Calculated properties

Calculations on Cp adsorbed on Si-terminated NiSi2(111) precovered with 7.8 O per nm² (1.15 nm² of surface per periodic cell) with r2SCAN+rVV10//rev-vdW-DF2 (remark: the same calculation in rev-vdW-DF2 missed its lab check on clean surfaces; the layer has a lower arrangement that the search missed; the search may have missed a lower arrangement of the layer; may include a further rebuilding of the surface) yield a ΔE_f [CH4(g)/H2(g) reference] of 5.60 eV and a change in adsorbate binding energy from the clean surface (positive = weakened, negative = strengthened) of -0.26 eV.
Calculations on As on N's site next to Ca on Ga's site in wurtzite GaN in P63mc (charge +2, spin 1/2, about C1 symmetry, nucleus: Ca with 6 N at 2.17 to 2.65 Å and 2 Ga at 2.55 to 2.66 Å, part of the defect, 2.76 Å from the atom with the most spin) with PBEsol on HSE06 geometries (remark: the isotropic part lacks core polarization) yield a ⁴³Ca Fermi-contact hyperfine constant of -13.1 MHz and an anisotropic ⁴³Ca hyperfine constant b (A∥ = a + 2b) of 0.29 MHz.
With r2SCAN+rVV10//rev-vdW-DF2, we obtain for adsorbed SiH3CH3 splitting into adsorbed CH3 and adsorbed SiH3 on the Si-terminated (111) facet of CoSi2, precovered with 6.3 CH2CHCH2 nm⁻² (1.12 nm² of surface per periodic cell) (remark: the same calculation in rev-vdW-DF2 missed its lab check on clean surfaces' barriers; the barrier may be too high, as the path starts above the reactants' lowest state; a structure isn't fully relaxed; the surface itself rearranges; the layer rearranges into a higher form than its reference, and a lower one may exist; the search may have missed a lower arrangement of the layer; the barrier may be too low, as DFT didn't follow the whole path) an apparent activation energy relative to the gas-phase reactant of 3.11 eV.
Calculations on one Ne atom in Ta2O5 in the amorphous state (most stable site in a single supercell, center 3.07 Å from the nearest unperturbed host atom, shortest guest–host distance d(Ne–O) = 3.07 Å) with r2SCAN+rVV10 (remark: not checked against measurements; a learned potential made the glass) yield an E_sol (vs. free gas, < 0 if bound) of -0.19 eV and a zero-point correction to the dissolution energy of 0.01 eV.
Calculations on an O atom (bonded to 3 In; 3.03 Å from the defect) at an O vacancy holding one H (charge +1; as H on metal; the missing O was bonded to 2 Ga and 1 Zn; nearest metals Ga at 1.7 Å, Zn at 2.1 Å, Ga at 2.8 Å, Zn at 2.9 Å and In at 3.4 Å) in amorphous In-Ga-Zn oxide (In:Ga:Zn = 2:1:2) with HSE06 on r2SCAN geometries (remark: such values missed their lab check; a learned potential made the glass; includes a lasting rearrangement of the glass) yield an electric quadrupole coupling constant C_Q of the O-17 nucleus of 4.46 MHz.
Calculations on the Si–N bond-breaking reaction between HF2⁻ and a cluster mimicking silicon nitride (SiF3-N(SiH3)2) under aqueous conditions (A-type (associative) path, +1 explicit H2O, 1 M etchant) with ωB97M-V/SMD//B3LYP-D4 (remark: this method missed its lab check; no saddle was found, so a constrained structure stands in for it; in ωB97M-V/SMD it lies below a neighboring minimum, so is no barrier from that side; with so few waters the separated reactants lie too high, so the etchant seems too reactive) yield a Gibbs free energy change at 25 °C from the separated reactants to transition state 1 (Si-F bond-forming step) of 30.7 kJ/mol.
With DFT-HSE06, we obtain for the (Sn_Hf–Cu_i) defect complex in monoclinic HfO2 (charge +2, spin 1/2, about C1 symmetry, nucleus: O with 1 Cu at 1.93 Å, 2 Hf at 2.14 to 2.22 Å and 1 Sn at 2.15 Å, 1.93 Å from the atom with the most spin) an isotropic ¹⁷O hyperfine constant A_iso of -40.4 MHz, a ¹⁷O dipolar hyperfine coupling T (A∥ = a_iso + 2T) of -15.6 MHz, an eQV_zz/h at the ¹⁷O nucleus of 3.76 MHz, a quadrupole asymmetry parameter of 0.57, a Voronoi atomic spin population ρ of 0.085 electrons and a net s-electron spin within the atom's projector augmented-wave sphere of 0.005 electrons.
Calculations on an H atom (of a hydroxyl; nearest O at 1.025 and 1.52 Å; its O has Zn at 1.99 Å (which has 3 O), In at 2.17 Å (6 O), In at 2.30 Å (6 O)) at interstitial H (charge -1; as a hydroxyl; nearest metals Zn at 2.3 Å, Zn at 2.5 Å, In at 2.6 Å, In at 2.6 Å and In at 2.8 Å) in amorphous oxide of In and Zn in the atomic ratio 1:2 with LAK on r2SCAN geometries (remark: such values missed their lab check, which had only other elements; a learned potential made the glass; it may ionize in a larger cell; metals trap two of the electrons, and in HSE06 such forms are almost never as stable as charge +1; includes a lasting rearrangement of the glass) yield a C_Q(²H) of 0.134 MHz and a η (EFG) of 0.02.
Calculations on the dissociation of adsorbed SiH2I2 into adsorbed SiH2I and I on Ni/Si-terminated NiSi(111) with 7.8 preadsorbed Ni atoms per nm² (1.16 nm² of surface per periodic cell) with optB88-vdW//rev-vdW-DF2 (remark: the same calculation in rev-vdW-DF2 missed its lab check on clean surfaces' barriers; the surface itself rearranges; an adsorbate has partly split; an adsorbed state may be short-lived; it may split as it lands; the path may rise further; only an estimate, as no saddle converged; further bonds break past the saddle) yield an activation energy from the adsorbed reactant of 0.04 eV.
Calculations on the transfer of one hydrogen atom from AlH(CH3)2* to the surface, leaving Al(CH3)2*, on Al3Sc(111) (Al/Sc-terminated, 4.3 preadsorbed N(CH3)2/nm²) (1.16 nm² of surface per periodic cell) with harmonic transition-state theory on optB88-vdW//rev-vdW-DF2 (remark: the same calculation in rev-vdW-DF2 missed its lab check on clean surfaces' barriers; any barrier to entering the layer is left out) yield a log10 γ (reaction probability per gas-phase collision with the surface, no blocking by the layer, 300 °C) of 0.0.
Calculations on the etch step *SnF2 + *O + HF(g) + HF(g) → *SnF2-F + *O-H + HF(g) (HF splitting its H-F bond over SnF2 and O, with a second HF as the proton's relay) on fluorinated rutile SnO2(110) slab with a terminal F density of 4.7 nm⁻² and a bridging F density of 4.7 nm⁻² (initial Sn coordination: O at 2.02, O at 2.02, O at 2.03, O at 2.03, F at 2.08, F at 2.08 Å, lateral cell area 1.29 nm²) with transition-state theory on HSE06-D3(BJ)//r2SCAN+rVV10 (remark: not checked against measurements; sensitive to the slab's thickness; the products lie above the transition state) yield a log₁₀ of the surface reaction rate constant k (s⁻¹) from the adsorbed state at 25 °C of -9.0, a log₁₀ of the surface reaction rate constant k (s⁻¹) from the adsorbed state at 250 °C of -0.3 and a log₁₀ of the surface reaction rate constant k (s⁻¹) from the adsorbed state at 600 °C of 4.3.
Calculations on the band of the antisymmetric deformation of CH3 bonded to O (2 modes per cell) at the reacting site after the step MeOH → OMe* + H* (MeOH dissociates at a bond to H) on Ru(0001), with a quarter layer of O in hcp hollows (2×2) (1.0 nm² cell) with DFT-PBEsol (remark: such values missed their lab check in r2SCAN+rVV10; the product may have lower forms) yield an intensity-weighted mean harmonic frequency of 1399 1/cm.
Calculations on Sn–O bond cleavage in Sn(OH)3-OSn(OH)3 (a cluster model of SnO2) by H2PO4⁻ in aqueous solution (with 3 extra explicit water molecules and 1 M etchant, route where the new group first attaches to the metal) with ωB97M-V/SMD//B3LYP-D4 (remark: this method missed its lab check; includes the metal's uptake of water; the metal may hold too few waters; forms with a further bridge, which can be much lower, were left out) yield a Gibbs energy change ΔG for forming the prereaction complex from the separated reactants at 25 °C of -91.6 kJ/mol, a Gibbs free energy change at 25 °C from the separated reactants to transition state 1 (Sn-O bond-forming step) of -81.5 kJ/mol, a ΔG of the intermediate vs. separated reactants (bond intact, new ligand other than H2O on the metal, 25 °C) of -127.0 kJ/mol and a product-complex free energy at 25 °C, referenced to the free reactants of -90.4 kJ/mol.
Calculations on the reaction MoH2Cp2* → MoHCp2* + H* on Mo(321) precovered with 6.6 CO per nm² (1.67 nm² of surface per periodic cell) with RPBE//rev-vdW-DF2 (remark: an adsorbate's ring lies on the surface, and has nearly left its metal) yield an activation energy from the adsorbed reactant of 0.92 eV.
With DD-RSH-CAM, we obtain for Pd_Si in tetragonal HfSiO4 in I41/amd, #141 (remark: less sure for a partly filled d or f shell; the carriers may be the host's own; a charge may not be stable) an ε(+2/+1) − E_v of 0.47 eV and an E_c − ε(+2/+1) of 8.42 eV.
Calculations on bromine trapped by the aluminum vacancy in cubic AlRu in Pm-3m, #221 (Br with 8 Ru and 6 Al neighbors) with DFT-r2SCAN (remark: rough, from a coarse k-mesh) yield a V_rel of 3.1 Å3.
With DFT-r2SCAN, we obtain for an O atom (bonded to 2 In and 2 Zn; 3.16 Å from the defect) at interstitial H (charge -1; as H on metal; nearest metals Zn at 1.6 Å, In at 2.3 Å, In at 2.6 Å, Zn at 3.7 Å and Ga at 3.7 Å) in amorphous In-Ga-Zn-O (In:Ga:Zn = 3:1:1) (remark: such values missed their lab check; a learned potential made the glass; usually not the lowest form at this charge; includes a lasting rearrangement of the glass) an electric quadrupole coupling constant C_Q of the O-17 nucleus of 2.47 MHz and a η (EFG) of 0.70.
Calculations on Sr/W co-doped orthorhombic Pbcn HfO2 with 3.12% Sr and 3.12% W on the cation sites (fully relaxed Hf30SrWO64 supercell, one special quasi-random structure) with DFT-PBEsol (remark: not checked against measurements) yield a ΔE relative to the polar Pca2_1 phase of 44.2 meV per formula unit.
With HSE06 on r2SCAN geometries, we obtain for a Zn atom (bonded to 5 O; 3.51 Å from the defect) at an O vacancy holding one H (charge -1; as H on metal; the missing O was bonded to 2 Ga and 1 Zn; nearest metals Ga at 1.5 Å, Ga at 1.5 Å, Zn at 2.1 Å, Zn at 3.5 Å and Zn at 3.6 Å) in amorphous In-Ga-Zn-O (In:Ga:Zn = 1:4:1) (remark: such values missed their lab check; a learned potential made the glass; metals trap two of the electrons, and in HSE06 such forms are almost never as stable as charge +1) a ⁶⁷Zn NMR quadrupolar coupling parameter C_Q of 22.4 MHz.
With r2SCAN+rVV10, we obtain for the reaction O-SiMe2Cl* + H2O → O-SiMe2(OH)* + HCl (co-reactant's ligand exchange; following O-H* + SiMe2Cl2 → O-SiMe2Cl* + HCl; the grafted Si is bonded to one O of the surface) on α-cristobalite SiO2(101) with 4.9 single silanols per nm² (1.63 nm² cell) a ZPVE correction to ΔE‡ referenced to the adsorbed reactants of 0.03 eV, a zero-point energy correction to the transition-state energy relative to the separated reactants of 0.14 eV, a zero-point energy correction to the adsorption energy before reaction of 0.11 eV and a ZPE(separated products) − ZPE(separated reactants) of -0.02 eV.
Calculations on the etch step SF4(g) → F (on 3 La) + SF3 (on 2 La and 1 O), with the surface's La-O formed (SF4 breaking its S-F bond) on h-La2O3(0001), bare (computational cell spanning 1.20 nm² in the surface plane) with r2SCAN+rVV10 (remark: not checked against measurements; the adsorbed state is a chemically bound adduct; the path starts from an adduct) yield a reactant adsorption energy (negative if bound) of -1.50 eV.
Calculations on V_O in wurtzite BeO (N↑ − N↓ equivalent to 1 μB at q = -1 and 0 μB at q = -2) with HISS (remark: one charge is never the lowest (negative U); such values missed their lab check) yield an E(q = -1, R_eq of q = -2) − E(q = -1, R_eq of q = -1) of 1.97 eV, a S (q = -1, from the q = -2 geometry) of 31, a ħΩ (charge -1, -1/-2 configuration coordinate) of 58 meV, an E(q = -2, R_eq of q = -1) − E(q = -2, R_eq of q = -2) of 2.26 eV, a S (q = -2, from the q = -1 geometry) of 35 and a ħΩ (charge -2, -1/-2 configuration coordinate) of 58 meV.
Calculations on the band of the bend of CH bonded to two C and Co (mixed with the C-C stretch of CH bonded to two C and Co; the 3rd highest in wavenumber of 6 such; 2 modes per cell) at the reacting site after the step CoCp(CO)2 → Co(C5H5)(CO)* + CO* on clean (111) surface of iridium (cell covering 1.0 square nanometres) with r2SCAN+rVV10 (remark: such values missed their lab check in r2SCAN+rVV10; the product may have lower forms) yield a lower end of the band's harmonic frequency range of 1064 1/cm and an upper end of the band's harmonic frequency range of 1072 1/cm.
With r2SCAN ΔSCF on r2SCAN+rVV10 geometries, we obtain for an Al atom (bonded to 3 N, and to 3 O of the surface) of intact adsorbed Al(NMe2)3 on bare (0001) surface of α-Al2O3 (at a coverage of 0.73/nm²) (remark: its lab check passed, but had no case like this; partly dissociated, with a bond stretched by over 18%; its calibration, in a metal, may not carry over) an Al 2p3/2 BE (vs. E_vac of the adsorbate-free surface, one-point calibration to experiment) of 79.80 eV.
With DFT-HSE06, we obtain for Ge on Ga's site next to interstitial O in beta-Ga2O3 in C2/m (charge 0, spin 1/2, on the Ga site with 4 O at a mean 1.84 Å, about C1 symmetry, nucleus: O with 3 Ga at 1.86 to 1.95 Å and 1 O at 2.00 Å, 2.0 Å from the atom with the most spin) (remark: this charge is never the stable one) a p-orbital spin population in the atom's PAW sphere of 0.284 electrons.
Calculations on the gas-phase dissociation Ru(CO)2(tBu-dad)⁺ → Ru(CO)2⁺ + tBu-dad (tBu-dad: 1,4-di-tert-butyl-1,4-diazabutadiene) with ωB97M-V//ωB97X-D3(BJ) (remark: not checked against measurements; far from the other functionals) yield a dissociation energy at 0 K of 4.38 eV.
Calculations on the recoil ejection of Al from the surface of pristine AlN(10-10) (Al knocked outward at 0° to the surface normal, starting 0.76 Å below the highest atom, 4 Al-N bonds to the substrate, 0.93 nm² supercell at 0 K) with HSE06 on r2SCAN geometries (remark: not checked against measurements) yield an energy cost of removing a neutral aluminum atom with all atomic positions fixed of 13.95 eV.
With r2SCAN+rVV10, we obtain for (111)-oriented polar orthorhombic HfO2 (space group Pca2_1) between short-circuited (0001)-oriented rhenium electrodes (6 cation planes thick, hcp Re strained to fit the film, abrupt single-domain model, polarization counted from cubic fluorite, at the interface that the polarization points away from) (remark: not checked against measurements) a N_contacts/A for O(film)–Re(electrode) of 11.1 per nm², a length of the shortest contact between oxygen in the film and rhenium in the electrode of 2.03 angstrom, a mean interfacial bond length between film O and electrode Re of 2.28 angstrom, a N_contacts/A for Hf(film)–Re(electrode) of 31.2 per nm², a length of the shortest contact between hafnium in the film and rhenium in the electrode of 3.07 angstrom and a mean interfacial bond length between film Hf and electrode Re of 3.46 angstrom.
With LAK on r2SCAN geometries, we obtain for the 108 O atoms in In2O3 in the amorphous state (quenched, defect-free, sample ID 7) (remark: such values missed their lab check; a learned potential made the glass) a mean absolute ¹⁷O quadrupolar coupling constant C_Q over all sites of 2.92 MHz, a site-averaged magnitude of the ¹⁷O NMR quadrupolar coupling C_Q (44 sites with 3 metal atoms in the first coordination shell) of 4.08 MHz and a site-averaged magnitude of the ¹⁷O NMR quadrupolar coupling C_Q (64 sites with 4 metal atoms in the first coordination shell) of 2.12 MHz.
Calculations on O-deficient, Lu-doped monoclinic HfO2 (P21/c), 6.25% of cation sites holding Lu and 1.56% of O sites empty for charge neutrality (coherent with the (111) plane of the polar phase at -2% biaxial strain, in its own most stable orientation, one SQS supercell (Hf30Lu2O63)) with DFT (LDA) (remark: not checked against measurements; the monoclinic phase is strongly distorted) yield a computed band gap (counting any defect levels) of 3.6 eV.
Calculations on the aqueous conversion of [Mg(C4H3O6)(H2O)4]⁻ (octahedral, singlet, ligand bound by 1 alcohol O and 1 alcohol OH, protonated at coordinated alcohol O) to [Mg(C4H4O6)(OH)(H2O)2]⁻ (octahedral, singlet, ligand bound by 1 alcohol OH and 2 carboxyl O, protonated at alcohol O and coordinated alcohol O) (balanced by liquid water; ligand, in any protonation state: L-tartrate) with PBE0-D3(BJ)/SMD//B3LYP-D4 with no outer waters (remark: not checked against measurements) yield a ΔG⦵ at 25 °C of -6.1 kJ/mol.
Calculations on B_O in orthorhombic ordered Mg0.5Zn0.5O in Pmc21, #26 (ordered alloy, lattice site 2a, coordination shell Mg ×2, Zn ×2 at avg. 1.98 Å) with DFT-r2SCAN yield a nearest-neighbour B–O distance, charge state +5 of 1.40 angstrom, a displacement of B from the lattice site in charge state +5 of 2.10 angstrom, a nearest-neighbour B–O distance, charge state +3 of 1.38 angstrom, a displacement of B from the lattice site in charge state +3 of 2.59 angstrom, a nearest-neighbour B–O distance, charge state +2 of 1.38 angstrom and a displacement of B from the lattice site in charge state +2 of 2.37 angstrom.